Calculated properties

According to ωB97M-V//ωB97X-D3(BJ), the gas-phase ion-pair formation e⁻ + Mg(OiPr)2 → Mg(OiPr)⁻ + OiPr⁺ (rearranged) + e⁻ (remark: not checked against measurements) has a thermochemical threshold energy at 0 K of 8.39 eV. At the ωB97M-V//ωB97X-D3(BJ) level, the gas-phase ion-pair formation e⁻ + Se(SMe)2 → Se(SMe)⁻ + SMe⁺ (rearranged) + e⁻ (remark: not checked against measurements) shows a thermochemical threshold energy at 0 K of 8.15 eV. According to B2GP-PLYP-D3(BJ)//ωB97X-D3(BJ), the gas-phase dissociative electron attachment e⁻ + AlCl2(hmds) → AlCl(hmds)⁻ + Cl (hmds: bis(trimethylsilyl)amido) (remark: not checked against measurements) has a thermochemical threshold energy at 0 K of 3.29 eV. According to PBE0-D3(BJ)//ωB97X-D3(BJ), the gas-phase dissociative ionization e⁻ + Ti(MeCp)H3 → TiH3 + MeCp⁺ + 2 e⁻ (remark: not checked against measurements; a ground state's spin is unsure) has a thermochemical threshold energy at 0 K of 11.76 eV. At the CCSD(T)//ωB97X-D3(BJ) level, the gas-phase dissociative ionization e⁻ + LaH(OEt)2 → La(OEt)2⁺ + H + 2 e⁻ (remark: not checked against measurements) shows a thermochemical threshold energy at 0 K of 7.50 eV. According to CCSD(T)//ωB97X-D3(BJ), the gas-phase dissociative ionization e⁻ + SiMe2Ph → SiMePh⁺ + CH3 + 2 e⁻ (remark: not checked against measurements) has a thermochemical threshold energy at 0 K of 10.13 eV. According to ωB97M-V//ωB97X-D3(BJ), the gas-phase dissociative electron attachment e⁻ + NbF5(NMe3) → NbF4(NMe3) + F⁻ (remark: not checked against measurements) has a thermochemical threshold energy at 0 K of 1.96 eV. According to B2GP-PLYP-D3(BJ)//ωB97X-D3(BJ), the gas-phase dissociative ionization e⁻ + IrCp(vtms)(CO) → IrCp(CO) + SiMe3(vinyl)⁺ + 2 e⁻ (vtms: vinyltrimethylsilane) (remark: not checked against measurements; a ground state's spin is unsure) has a thermochemical threshold energy at 0 K of 12.20 eV.